Simulation summary

formula; case; functional; remark; lower limit of log10 of the uptake rate on Si3N4 over that on SiO2 (150 °C); lower limit of log10 of the uptake rate on Si3N4 over that on SiO2 (250 °C); lower limit of log10 of the uptake rate on Si3N4 over that on SiO2 (350 °C); upper limit of log10 of the uptake rate on Si3N4 over that on SiO2 (150 °C); upper limit of log10 of the uptake rate on Si3N4 over that on SiO2 (250 °C); upper limit of log10 of the uptake rate on Si3N4 over that on SiO2 (350 °C)
amorphous Si3N4 (4.3 NH2 and 4.3 NH per nm²) relative to amorphous SiO2 (4.1 OH per nm²); "initial uptake of tricarbonyl(trimethylenemethane)ruthenium after the inhibitor trimethoxy(propyl)silane (100 Pa; a full layer wherever it stays), precursor at 10 Pa"; transition-state theory on r²SCAN+rVV10 (no better than guessing on published processes); "this method missed its lab check on sticking probabilities; first steps on ideal surfaces, not a film's selectivity; one patch of a glass that a learned potential made; the limits are for a further step that takes 1 s or no time; the reference surface relaxed to a lower form; the slab has a lower form; this approach missed its lab check on selectivity"; -6.2; -6.6; -5.3; -2.2; 0.0; 2.2